Calculated properties

formula, symmetry, case, theory, remark, highest optical phonon frequency at Γ [cm-1]
Rb2ZrCl6, R-3, +3.6% biaxial strain in the (11-20) plane, rVV10, doubtful: the cell's symmetry or starting geometry may have kept it from a lower structure; without LO-TO splitting, 315